{"compound": "Mg1 O1", "space_group": "#225", "system": "tensile loading in the [100] direction, uniaxial stress state", "method": "r²SCAN", "separation of the magnesium–oxygen neighbours most extended by the load at 0% applied tensile strain [Å]": 2.098, "separation of the magnesium–oxygen neighbours most extended by the load at 1% applied tensile strain [Å]": 2.119, "separation of the magnesium–oxygen neighbours most extended by the load at 2.5% applied tensile strain [Å]": 2.150, "separation of the magnesium–oxygen neighbours most extended by the load at 5% applied tensile strain [Å]": 2.202, "separation of the magnesium–oxygen neighbours most extended by the load at 7.5% applied tensile strain [Å]": 2.255, "separation of the magnesium–oxygen neighbours most extended by the load at 10% applied tensile strain [Å]": 2.307}
{"compound": "one Fe atom on a substrate-free 1T-TiS₂ single layer with an isolated S vacancy in the upper atomic plane of S", "system": "TS for passing through the sheet", "method": "r2SCAN+rVV10", "sheet deformation energy [eV]": 2.69}
{"compound": "amorphous phase of In-Ga-Zn-O with 1:1:2 cation stoichiometry", "system": "O atom (of a hydroxyl; neighbours Zn at 2.01 Å (which has 4 O), Zn at 2.08 Å (5 O), In at 2.36 Å (6 O); H at 0.970 Å; 0.97 Å from the defect) at interstitial H (charge +1; as a hydroxyl; nearest metals Zn at 2.4 Å, Zn at 2.6 Å, Zn at 2.9 Å, In at 2.9 Å and In at 3.4 Å)", "method": "r2SCAN with half a core hole", "remark": "such values missed their lab check; a learned potential made the glass", "O K-edge XANES onset shift (same atom, with defect minus without) [eV]": 2.27, "defect-induced shift of the same atom's O K-edge absorption centroid [eV]": 1.43}
{"compound": "gas-phase reaction GeH → Ge + H", "method": "CCSD(T)//PBE0-D3(BJ)", "bond dissociation enthalpy (BDE) at 298 K [kJ/mol]": 268.4}
{"compound": "α-AlF₃(011̄2) with one extra AlF₃ formula unit", "system": "ligand transfer F* + SiCl4 → Cl* + SiFCl3, which hands Cl to the added Al atom (originally bonded to 5 F; already with 1 Cl in place of as many F), lateral cell area of 1.92 nm²", "method": "RPBE//r2SCAN+rVV10", "remark": "not checked against measurements", "pre-reaction adsorption energy, negative for a bound state [eV]": 0.36, "reaction energy at infinite separation of both reactants and products [eV]": 0.12, "energy change from the separated reactants to the products as adsorbed, desorption not included [eV]": 0.25, "product desorption energy [eV]": -0.13}
{"compound": "ordered Hf₀.₅Zr₀.₅O₂", "space_group": "#7", "system": "Nᵢ center, polar orthorhombic phase, Hf and Zr in alternate (001) planes, charge +2, spin 1/2, about C1 symmetry, nucleus: Hf with 7 O at 2.07 to 2.30 Å, 3.09 Å from the atom with the most spin", "method": "DD-PBE0 on HSE06 geometries", "remark": "the isotropic part lacks core polarization", "isotropic component of the ¹⁷⁷Hf hyperfine tensor [MHz]": 24.6, "¹⁷⁷Hf anisotropic hyperfine parameter b (A∥ = a + 2b) [MHz]": 3.32}
{"compound": "Mo", "space_group": "Im-3m", "system": "free-standing 1.78 nm thick (110) film, 8 atomic layers, with 7.1 F atoms/nm² adsorbed in an ordered layer on the top face, 300 K, current along [1-1-1]", "method": "RPBE on rescaled r2SCAN geometries", "remark": "not checked against measurements", "ballistic conductance per unit width [G₀/nm]": 24.0, "ballistic conductance per unit area [×10¹⁵ S/m²]": 1.04, "area-normalized ballistic conductance relative to bulk": 0.849, "relative conductivity σ/σ_bulk (constant-τ approximation, same τ for both)": 0.621, "fraction of the adsorbate-free film's ballistic conductance along the same lattice direction": 0.786}
{"compound": "Si(100)-(2×1):H with one H per dimer atom", "system": "etch step (*Si)2(*SiH)Si(CH3) + H2O(g) → (*Si)2Si(CH3)(OH) + *SiH2 (H2O breaking the Si-Si dimer bond), periodic slab with a lateral area of 1.18 nm²", "method": "RPBE//r2SCAN+rVV10", "remark": "r2SCAN+rVV10 missed its lab check on barriers", "activation energy from the adsorbed state [eV]": 1.80, "ΔE_TS vs. isolated reactants [eV]": 1.86, "activation energy of the reverse reaction [eV]": 1.85, "overall energy barrier (largest rise from any state to a later one) [eV]": 1.86}
{"compound": "amorphous InGaZnO4", "system": "O atom (bonded to 3 Ga; 2.86 Å from the defect) at interstitial H (charge +1; as a hydroxyl; nearest metals Ga at 2.4 Å, Ga at 2.7 Å, Zn at 2.7 Å, Ga at 2.8 Å and Ga at 3.2 Å)", "method": "r²SCAN", "remark": "such values missed their lab check; a learned potential made the glass; includes a lasting rearrangement of the glass", "nuclear quadrupole coupling constant C_Q of ¹⁷O [MHz]": 5.33, "quadrupolar asymmetry parameter η_Q": 0.15}
{"compound": "wurtzite ZnO with Sr on 33.3% of the cation sites", "system": "stress-free, one quasi-random Zn32Sr16O48 cell", "method": "HSE06 on r2SCAN+rVV10 geometries", "remark": "this method missed its lab check", "calculated band gap (counting any defect levels) [eV]": 3.1}
{"compound": "gas-phase abstraction Rh(EtCp)(chd) + H → Rh(cyclo[C(CH2CH2)CHCHCHCH])(chd) + H2", "system": "chd: 1,3-cyclohexadiene", "method": "ωB97M-V//ωB97X-D3(BJ)", "remark": "this method missed its lab check on transition metals' reaction enthalpies", "ΔH_rxn at 298 K [kJ/mol]": -9.3, "ΔG_r at 1 bar and 100 °C [kJ/mol]": -18.4, "ΔG_r at 1 bar and 200 °C [kJ/mol]": -21.2, "ΔG_r at 1 bar and 300 °C [kJ/mol]": -24.2, "ΔG_r at 1 bar and 400 °C [kJ/mol]": -27.4}
{"compound": "4H-SiC", "system": "Cl_{C}-Hᵢ, most stable geometry for each charge state", "method": "DD-r2SCAN", "remark": "not checked against measurements", "minimum principal component of the elastic dipole tensor, charge state +1, Fermi level at the valence band maximum (positive for expansion) [eV]": 18.3, "intermediate principal value of the elastic dipole tensor (positive = expansive) for charge state +1, Fermi level at the VBM [eV]": 21.8, "largest elastic dipole eigenvalue at charge +1, Fermi energy at the valence-band maximum (positive if the lattice expands) [eV]": 22.9}
{"compound": "gas-phase silylation Cu(Me-amd) + SiH4 → Cu(SiH3) + HMe-amd", "system": "HMe-amd: N,N'-dimethylacetamidine, Me-amd: N,N'-dimethylacetamidinate", "method": "transition-state theory with Eckart tunneling on ωB97M-V//ωB97X-D3(BJ)", "remark": "not checked against measurements; overstated, as the saddle lies below the reactants; the pair may be trapped as a complex", "log10 of the per-collision reaction probability at 100 °C in the high-pressure limit": -3.9, "log10 of the per-collision reaction probability at 200 °C in the high-pressure limit": -4.0, "log10 of the per-collision reaction probability at 300 °C in the high-pressure limit": -4.0, "log10 of the per-collision reaction probability at 400 °C in the high-pressure limit": -4.1}
{"compound": "gas-phase dissociation Mo(CO)5(CNMe) → Mo(CO)4(CNMe) + CO", "system": "CNMe: methyl isocyanide", "method": "r2SCAN-D4//ωB97X-D3(BJ)", "remark": "not checked against measurements", "BDE at 0 K [eV]": 1.74}
{"compound": "gas-phase DI process e⁻ + Ru(NH₂)₂ → 2e⁻ + Ru(NH₂)⁺ + NH₂", "method": "r2SCAN-D4//ωB97X-D3(BJ)", "remark": "not checked against measurements; a ground state's spin is unsure", "thermochemical threshold E_th(0 K) [eV]": 10.46}
{"compound": "monolayer MoS2, after replacing 11.5 S per nm² by O", "system": "1.40 nm² cell", "method": "r2SCAN+rVV10", "number of back bonds broken in the simulation cell": 0.0}
{"compound": "gas-phase dissociative ionization e⁻ + Ti(OMe)3 → Ti(OMe)2 + OCH3⁺ (rearranged) + 2 e⁻", "method": "PBE0-D3(BJ)//ωB97X-D3(BJ)", "remark": "not checked against measurements", "thermochemical threshold E_th(0 K) [eV]": 11.81}
{"compound": "RuO(tmm) adsorbed on Ru(0001)", "system": "tmm: trimethylenemethane", "method": "rev-vdW-DF2", "nearest-neighbour distance from adsorbate Ru to surface Ru [Å]": 2.36, "nearest-neighbour C_ads–Ru_surf distance [Å]": 2.18, "nearest-neighbour O_ads–Ru_surf distance [Å]": 1.99, "C–C bond distance in the adsorbate [Å]": 1.47, "intra-adsorbate Ru–C bond length [Å]": 2.10, "intra-adsorbate Ru–O bond length [Å]": 1.84}
{"compound": "monoclinic HfO2", "space_group": "P21/c", "system": "interstitial B, in its lowest form at each charge", "method": "DD-r2SCAN", "remark": "not checked against measurements", "relaxation volume in charge state +1 with the Fermi level at the valence band maximum [Å^3]": 4.5, "Ω_rel for q = +1 with E_F at the conduction-band minimum [Å^3]": 5.7, "dΔE_f/dε for (001) in-plane biaxial strain (positive in tension), q = +1, ε_F = 0 at the VBM [meV/%]": -141, "formation energy change per unit tensile strain under [100] uniaxial stress, q = +1, E_F at the valence band maximum [meV/%]": -51}
{"compound": "CdI2-type VI₂", "method": "r2SCAN+rVV10//rev-vdW-DF2", "remark": "open d shells are described poorly without a U; only collinear orders in a small cell were searched", "net magnetisation per formula unit [μ_B]": 3, "maximum magnetic moment on an individual atom [μ_B]": 2.80}
{"compound": "c-In₂O₃", "system": "Ru_{In} center, charge +2, spin 3/2, on the In site with 6 O at a mean 2.18 Å, about S6 symmetry, nucleus: In with 6 O at 2.17 to 2.23 Å, 5.08 Å from the atom with the most spin, mean of 6 alike", "method": "HSE", "remark": "the isotropic part lacks core polarization", "isotropic part of the ¹¹⁵In hyperfine interaction [MHz]": -1.65, "axial component of the ¹¹⁵In hyperfine tensor, (A∥ − a_iso)/2 [MHz]": 0.10}
{"compound": "t-phase HfO₂ (P42/nmc) with 9.38% Zn (cation-site basis) and 4.69% compensating O vacancies (O-site basis)", "system": "σ = 0, single SQS configuration, Hf₂₉Zn₃O₆₁", "method": "r2SCAN+rVV10", "remark": "the tetragonal cell is distorted, and is tetragonal only on average", "V/N_cation [Å^3]": 32.72}
{"compound": "Ni2 Si2 Y1", "space_group": "#139", "method": "GGA-PBEsol", "remark": "not checked against measurements", "combined area of the spin-up and spin-down Fermi surfaces [Å⁻²]": 30.5, "average Fermi velocity [×10⁵ m/s]": 5.16, "density of states at the Fermi level [states/(eV atom)]": 0.675}
{"compound": "gaseous Ni(CNMe)", "system": "name: (methyl isocyanide)nickel", "method": "ωB97M-V//ωB97X-D3(BJ)", "remark": "not checked against measurements; unsure, as CCSD(T) disagrees; the double hybrid and the other functionals disagree", "vertical ionization energy [eV]": 5.97}